DFT results

r2SCAN+rVV10 run on polar orthorhombic (Pca21) ZrO2 with Gd on 12.5% of the cation sites and compensating vacancies on 3.12% of the O sites, stress-free, one quasi-random Zr28Gd4O62 cell (remark: not checked against measurements; a more distorted form of the stress-free polar phase is lower) finished: arithmetic mean of the Voigt and Reuss bulk moduli = 206 GPa, Hill-averaged shear modulus = 88 GPa